Simulation summary

CoNbGe2(101) (No. 129) (13.5 Å film) was studied in LDA, where its density of states N(E) averaged over approximately E_F ± 0.2 eV equals 0.617 states/eV per atom.